Au2TiTe6 [P-31m]
functional: r2SCAN+D4
volume: 26.6 Å³/atom

MoN32PSi14 [No. 1]
functional: r²SCAN
magnetic moment: 0.00 μB/atom

HgIO6Sc(0001) slab [No. 163]
functional: HSE06, with the vacuum from r2SCAN+rVV10
ionisation energy by HSE06: 8.34 eV
electron affinity by HSE06 at the most stable face: 5.73 eV

Sb8Se10Ta55 [No. 5]
functional: r²SCAN
volume: 19.2 Å³/atom

Al23B8N32Sn [No. 1]
functional: r²SCAN
magnetic moment: 0.00 μB/atom

MoZn(001) slab [No. 67]
functional: PBEsol
work function: 4.44 eV

NiRe7Si8 [No. 146]
functional: r²SCAN
magnetic moment: 0.00 μB/atom

CdCu2Ga6Ti3 [No. 123]
functional: r2SCAN+rVV10
bulk modulus: 125 GPa